Within r2SCAN, Ga8 Se1 Te3 (Amm2) is found to have a formation energy of 0.0 eV atom⁻¹.

LaFeO3 (Imma) was studied in PBEsol+U, where its net magnetic moment μ equals 0.0 μB per atom. As measured, LaFeO3 (orthorhombic perovskite, Pnma) has a saturation moment per atom of 0.0088 μB (single crystal, in a saturating field, weak ferromagnetic moment of canted antiferromagnet, bulk).

Within HSE06, Co1 Fe1 Ru4 Sc6 (P4/mmm) (ε_[100] = +2%, uniaxial) (remark: doubtful) is found to have an energy relative to the unstrained structure of 3.405 meV atom⁻¹ and an axial stress under uniaxial loading (tensile positive) of 3.455 GPa.

Co1 Cu2 Pt2 (P-3m1) (ε_[0001] = +2.4%, uniaxial) was studied in EAM (force field), where its energy relative to the unstrained structure equals 3.822 meV atom⁻¹ and its axial stress under uniaxial loading (tensile positive) equals 3.932 GPa.

Co1 Rh1 (C2/m) was studied in r2SCAN (remark: doubtful: it includes the strain energy of another functional's geometry), where its formation energy equals 0.1 eV atom⁻¹.

Within HSE06, PtCu5Al4 (P3m1) is found to have a formation energy of -0.1 eV atom⁻¹.

CaPdPO6 (P312) (-3.6% biaxial strain in the (0001) plane, other dimensions held) was studied in PBEsol, where its energy relative to the unstrained structure equals 41.24 meV atom⁻¹ and its mean in-plane normal stress in the tension-positive convention equals -17.48 GPa.

Ag3 Cu3 Sb2 Sn2 (Pm) was studied in r2SCAN, where its unit cell dimension a equals 5.468 angstrom, its unit cell dimension b equals 4.270 angstrom, its c equals 8.465 angstrom, its density equals 8.457 g/cm^3, its average nearest-neighbor distance equals 2.687 angstrom and its conventional unit-cell parameter β equals 98.61 deg.